Computed values

Calculations on CF3C2H4SH adsorbed on clean Ru(0001) (surface cell area 1.01 nm²) with rev-vdW-DF2//r²SCAN+rVV10 (remark: this method missed its lab check on desorption) yield a molecular ΔE_ads (negative for binding) of -1.66 eV. With rev-vdW-DF2//r²SCAN+rVV10, we obtain for (dimethylamino)dimethyl(3,3,3-trifluoropropyl)silane adsorbed on non-crystalline Si₃N₄ with 4.3 surface NH₂ and 4.3 surface NH per square nanometer (surface cell area 1.16 nm²) (remark: not checked against measurements; one patch of a glass that a learned potential made; the slab has a lower form) a molecular ΔE_ads (negative for binding) of -0.76 eV.